DFT results

Calculations on a neutral Ca vacancy (site 1 of 2) in Ca8As5S [I-4] (28-atom cell) with DFT-r2SCAN yield an avg. 1NN radial relaxation around the defect (+ outward, − inward) of -0.040 Å and a largest displacement magnitude among host-lattice atoms of 1.131 Å.

With DFT-HSE06, we obtain for a neutral O vacancy (site 4 of 6) in SnTaNbO6 [Cm] (27-atom cell) an avg. 1NN radial relaxation around the defect (+ outward, − inward) of 0.374 Å and a largest displacement magnitude among host-lattice atoms of 0.622 Å.

With DFT-r2SCAN, we obtain for the point defect Mn<sub>Ni</sub><sup>0</sup> (site 2 of 5) in tetragonal MnFeNi<sub>14</sub> [P4/mmm] (32-site supercell) an avg. 1NN radial relaxation around the defect (+ outward, − inward) of 0.028 Å and a largest displacement magnitude among host-lattice atoms of 0.034 Å.

With DFT-r2SCAN, we obtain for the point defect Vac<sub>C</sub><sup>0</sup> (site 2 of 2) in rhombohedral Hf<sub>7</sub>C<sub>3</sub> [R-3m] (30-site supercell) an avg. 1NN radial relaxation around the defect (+ outward, − inward) of 0.058 Å and a largest displacement magnitude among host-lattice atoms of 0.060 Å.

With DFT-r2SCAN, we obtain for the point defect Vac<sub>Cu</sub><sup>0</sup> in tetragonal Pd<sub>6</sub>CuGa [P4/mmm] (32-site supercell) an avg. 1NN radial relaxation around the defect (+ outward, − inward) of -0.006 Å and a largest displacement magnitude among host-lattice atoms of 0.015 Å.

With DFT-r2SCAN, we obtain for the point defect Vac<sub>Pd</sub><sup>0</sup> (site 2 of 5) in tetragonal Mg<sub>3</sub>Pd<sub>12</sub>Ag [P4/mmm] (32-site supercell) an avg. 1NN radial relaxation around the defect (+ outward, − inward) of -0.024 Å and a largest displacement magnitude among host-lattice atoms of 0.037 Å.

With DFT-r2SCAN, we obtain for a neutral Zr-on-Ga antisite in ZrCuGa [F-43m] (48-atom cell) an avg. 1NN radial relaxation around the defect (+ outward, − inward) of 0.044 Å and a largest displacement magnitude among host-lattice atoms of 0.089 Å.

Calculations on the point defect Vac<sub>Ge</sub><sup>0</sup> (site 4 of 4) in monoclinic Y<sub>4</sub>Ge<sub>7</sub> [P2<sub>1</sub>] (44-site supercell) with DFT-r2SCAN yield an avg. 1NN radial relaxation around the defect (+ outward, − inward) of -0.882 Å and a largest displacement magnitude among host-lattice atoms of 1.949 Å.

Calculations on the point defect Vac<sub>Al</sub><sup>0</sup> (site 6 of 6) in rhombohedral InAl<sub>6</sub>Sb<sub>7</sub> [R3m] (42-site supercell) with DFT-r2SCAN yield an avg. 1NN radial relaxation around the defect (+ outward, − inward) of -0.191 Å and a largest displacement magnitude among host-lattice atoms of 0.262 Å.

With DFT-r2SCAN, we obtain for the point defect Vac<sub>Al</sub><sup>0</sup> (site 1 of 3) in orthorhombic Ru<sub>6</sub>Al<sub>5</sub>P [Immm] (24-site supercell) an avg. 1NN radial relaxation around the defect (+ outward, − inward) of -0.010 Å and a largest displacement magnitude among host-lattice atoms of 0.107 Å.

Calculations on the point defect Vac<sub>Cu</sub><sup>0</sup> in monoclinic InCuGa<sub>2</sub>O<sub>4</sub> [C2/m] (32-site supercell) with DFT-r2SCAN yield an avg. 1NN radial relaxation around the defect (+ outward, − inward) of 0.177 Å and a largest displacement magnitude among host-lattice atoms of 0.454 Å.

Calculations on the point defect Pt<sub>Si</sub><sup>0</sup> (site 1 of 3) in tetragonal La<sub>2</sub>Pt<sub>3</sub>AuSi<sub>4</sub> [P-4m2] (30-site supercell) with DFT-r2SCAN yield an avg. 1NN radial relaxation around the defect (+ outward, − inward) of 0.185 Å and a largest displacement magnitude among host-lattice atoms of 0.189 Å.